Calculated properties

* HfTaB4 (space group P6/mmm): AM05 (remark: doubtful: it includes the strain energy of another functional's geometry) formation enthalpy -0.98 eV per atom
* monoclinic Cd₂Si₂PSbAs₂ (space group C2): hybrid DFT (HSE06) formation enthalpy -0.16 eV per atom